Calculated properties

rev-vdW-DF2 predicts that atomic Cl on the Ti(0001) surface (1.9 Cl atoms/nm², most stable site) (remark: magnetic, but relaxed without spin) has a smallest of the three chlorine vibration frequencies in the rigid-lattice approximation of 129 cm-1, a wavenumber ν̃ of the second highest of three localised chlorine vibrations in a static lattice of 132 cm-1 and a wavenumber ν̃ of the highest of three localised chlorine vibrations in a static lattice of 229 cm-1.